DFT results

compound	symmetry	case	method	remark	result
4H-SiC	P63mc	Ga on Si's site next to vanadium (V, which isn't a vacancy) on Si's site, in its lowest form at each charge	DFT-HSE06	not checked against measurements	change in formation energy at a hydrostatic volume change of -1.5% (charge -1, Fermi level at the valence band top) 182 meV; change in formation energy at a hydrostatic volume change of +1.5% (charge -1, Fermi level at the valence band top) -178 meV; change in formation energy at -2% biaxial strain in the (001) plane (charge -1, Fermi level at the valence band top) 420 meV; change in formation energy at +2% biaxial strain in the (001) plane (charge -1, Fermi level at the valence band top) -609 meV; change in formation energy at -1% strain under uniaxial stress along [100] in the most favourable orientation (charge -1, Fermi level at the valence band top) 20 meV; change in formation energy at +1% strain under uniaxial stress along [100] in the most favourable orientation (charge -1, Fermi level at the valence band top) -146 meV
monoclinic hafnium oxide	-	Y-C pair (Y_Hf–C_O), lowest-energy structure taken separately for each charge	DFT-HSE06	the supercell may bias an open shell's anisotropy; not checked against measurements	change in formation energy at a hydrostatic volume change of -1.5% (charge +2, Fermi level at the valence band top) 70 meV; change in formation energy at a hydrostatic volume change of +1.5% (charge +2, Fermi level at the valence band top) -108 meV; change in formation energy at -2% biaxial strain in the (001) plane (charge +2, Fermi level at the valence band top) 234 meV; change in formation energy at +2% biaxial strain in the (001) plane (charge +2, Fermi level at the valence band top) -404 meV; change in formation energy at -1% strain under uniaxial stress along [100] (charge +2, Fermi level at the valence band top) 20 meV; change in formation energy at +1% strain under uniaxial stress along [100] (charge +2, Fermi level at the valence band top) -33 meV
wurtzite GaN	P63mc	Nb on Ga's site, in its lowest form at each charge	DFT-HSE06	not checked against measurements	change in formation energy at a hydrostatic volume change of -1.5% (charge 0) 128 meV; change in formation energy at a hydrostatic volume change of +1.5% (charge 0) -124 meV; change in formation energy at -2% biaxial strain in the (001) plane (charge 0) 362 meV; change in formation energy at +2% biaxial strain in the (001) plane (charge 0) -362 meV; change in formation energy at -1% strain under uniaxial stress along [100] in the most favourable orientation (charge 0) 60 meV; change in formation energy at +1% strain under uniaxial stress along [100] in the most favourable orientation (charge 0) -64 meV